First-principles data

RhCo(11-20) in P-6m2, 9.3 Å thick film by MACE-MPA-0 (machine-learned potential) -> surface energy σ 2.4 J/m2
Zr2CS MAX phase(11-20), 5.1 Å thick film by PET-OMat-S (machine-learned potential) -> surface energy σ 2.1 J/m2